DFT results

## weberite-type La3TaO7 (Cmcm), -0.5% uniaxial strain along [100]
HSE06 results
calculated VBM–CBM gap: 5.0 eV
experiment: unstrained La3TaO7 (orthorhombic weberite, Cmcm): band gap 4.6 eV

## Al2SiSe (I-42d)
HSE06 results
calculated VBM–CBM gap: 1.8 eV